Calculated properties

## LiCu$_{3}$ in I4/mmm
DFT-LDA results
remark: doubtful: it includes the strain energy of another functional's geometry
heat of formation: 0.0 eV/atom

## NbTaCo3Ir in R3m
GGA-PBEsol results
V/N: 13 Å3/atom

## RbKAuP in Ama2
r²SCAN results
V/N: 30 Å3/atom

## Ti$_{4}$CO$_{2}$N in P4/mmm, m/n superlattice, m = 1, n = 1
LAK results
remark: doubtful: it includes the strain energy of another functional's geometry
heat of formation: -2.0 eV/atom